HSE06 on r2SCAN geometries run on As-doped β-Ga2O3 (C2/m, 4.17% of Ga sites substituted, 1.6×10²¹ cm⁻³), neutral dopant in a periodic supercell, site coordinated by 6 O, undoped r2SCAN lattice parameters, Cs site symmetry, without SOC (remark: not checked against measurements; another form is close in energy, and other methods may prefer it) finished: theoretical mean energy of the As s level in the gap (above the valence band edge) = 2.02 eV, theoretical bottom of the As s level in the gap (above the valence band edge) = 1.97 eV, theoretical top of the As s level in the gap (above the valence band edge) = 2.07 eV, filling of the As s level in the gap = 100 %, share on As of the As s level in the gap = 30 %